Mo2RbO4F5 (space group Pnma), (001) surface plane
functional: HSE06, as a correction to r2SCAN+rVV10
remark: the crystal distorts in a learned potential
ionisation energy by HSE06: 10.11 eV
electron affinity by HSE06: 5.47 eV

P2Te3O14 (space group R-3m)
functional: DFT-HSE06
calculated band gap: 2.7 eV

platinum cadmium aluminum silicide Pt5Cd2AlSi7 (space group Cmm2)
functional: DFT-r2SCAN
shear modulus: 45 GPa
Young's modulus: 122 GPa

Ge2As2Te5 (space group P-3m1)
functional: r2SCAN+D4
magnetic moment: 0.0 μB per atom